Calculated properties

PBE+D3 predicts that In3Sb3SeS8 (Cm) has a m<sub>e</sub>* of 0.33 mₑ.

GLLB-SC predicts that Ge<sub>6</sub>S<sub>2</sub>Se<sub>4</sub>Sn<sub>3</sub>Te<sub>3</sub> (No. 8) (remark: doubtful) has a harmonic average of the effective mass of holes over crystal directions of 0.177 mₑ.

PBE+D3(BJ) predicts that CSeW (No. 31) has a formation energy from the elements of 0.5 eV/atom.

rev-vdW-DF2 predicts that a 2D sheet of ordered In<sub>0.5</sub>Ga<sub>0.5</sub>S<sub>0.5</sub>Se<sub>0.5</sub> (No. 186) (thickness 1 layer) (remark: doubtful) has an ionisation energy of 6.1 eV.

r²SCAN predicts that muriate of potash has a formation energy from the elements of -2.2 eV/atom. Experiment gives it a formation enthalpy of -104 kcal/mol (rock salt).

r²SCAN gives AlInO<sub>3</sub> (No. 161) a theoretical E<sub>g</sub> of 3.1 eV.

GGA-PBEsol gives the (100) surface of H<sub>2</sub>KN (No. 138) (slab thickness = 9.9 Å) a theoretical direct band gap of 2.057 eV.

GGA-PBEsol gives O<sub>4</sub>TiW (No. 119) (remark: doubtful: it includes the strain energy of another functional's geometry) a formation energy from the elements of -2.5 eV/atom.

GGA-PBEsol gives CGe<sub>3</sub> (No. 156) a formation energy from the elements of 0.6 eV/atom.

GGA-PBEsol gives a 2D sheet of Se<sub>4</sub>TaW (No. 8) (2L) a DOS within ~0.2 eV of E<sub>F</sub> of 0.546 states/eV per atom.

r²SCAN gives the (010) surface of NbO<sub>8</sub>Ta<sub>2</sub>Ti (No. 44) (slab thickness = 6.9 Å) a theoretical E<sub>g</sub> of 0.0 eV.

HSE06@PBE predicts that a slab model of the (11-20) surface of ordered Ba<sub>0.5</sub>Sr<sub>0.5</sub>O (~8 Å slab cut parallel to {110} of the cubic parent structure, with Mg occupying the outermost Ba sites) has a theoretical direct band gap of 3.076 eV.

PBE+D3(BJ) predicts that ordered W<sub>0.75</sub>Mo<sub>0.25</sub>S<sub>2</sub> (No. 8) has a formation energy from the elements of -1.0 eV/atom.

HSE06+D3(BJ) gives the (110) surface of zinc-blende mercury(II) selenide (slab thickness = 15.5 Å) an ionisation energy of 5.8 eV. In experiments on HgSe (F-43m), the ionisation energy is 5.8 eV (photoelectric threshold).

GGA-PBEsol predicts that a neutral vacancy on the oxygen sublattice (site 8 of 10) in ordered Ta<sub>1.5</sub>Nb<sub>0.5</sub>O<sub>5</sub> (No. 6) (28-site supercell, all Δμ = 0 relative to the elemental phases) (remark: doubtful: it includes the strain energy of another functional's geometry) has an E<sub>f</sub> of 6.0 eV.

GGA-PBEsol predicts that P substituting for Se (site 2 of 5) in Na2Ge2Se5 (Cmcm) (1 in 20) has an a-axis lattice constant of 13.55 angstrom, a b-axis lattice constant of 13.28 angstrom, a cell length c of 10.57 angstrom, a mean separation between the doped site and its nearest neighbour (NN) of 2.251 angstrom and a ΔV<sub>atom</sub>/V<sub>atom</sub> of -2.798 %.

LDA gives the (110) surface of HfSiO4 (I41/amd) (9.2 Å film) a theoretical E<sub>g</sub> of 4.5 eV. Experiment gives bulk HfSiO4 (amorphous) a band gap of 6.0 eV.

rVV10 predicts that Cr<sub>2</sub>Se<sub>2</sub>Te<sub>4</sub>V (No. 12) has a net spin moment of 0.7 μB per atom.

vdW-DF2 predicts that a neutral vacancy on the sulfur sublattice (site 3 of 4) in zinc(II) sulfide (No. 160) (Zn-rich environment, 32 atoms per supercell) (remark: doubtful: it includes the strain energy of another functional's geometry) has an E<sub>f</sub> of 1.0 eV.

GGA-PBE gives a neutral vacancy on the gallium sublattice (next to 1 N) in Ga<sub>2</sub>NP (No. 156) (36 atoms per supercell) a greatest distance moved by any host atom of 0.493 angstrom.

GGA-PBE predicts that C<sub>4</sub>TaTi<sub>6</sub>V (No. 8) has a DOS within ~0.4 eV of E<sub>F</sub> of 0.657 states/eV per atom.

GGA-PBE gives a 2D sheet of ordered SnS<sub>0.5</sub>Se<sub>0.5</sub> (No. 26) (2L) a theoretical direct band gap of 1.161 eV.

r²SCAN predicts that the (100) surface of Ge<sub>2</sub>NiPt (No. 31) (slab thickness = 3.6 Å) has a work function Φ of 5.1 eV.

r²SCAN predicts that zirconium replacing scandium in O<sub>8</sub>ScTa<sub>2</sub>Y (No. 3) (1 of 4 replaced) has an a-axis lattice constant of 4.991 angstrom, a b-axis lattice constant of 5.630 angstrom, a cell length c of 5.191 angstrom, an average of the 6 shortest interatomic distances from the doping site of 2.153 angstrom and a ΔV<sub>atom</sub>/V<sub>atom</sub> of -0.417 %.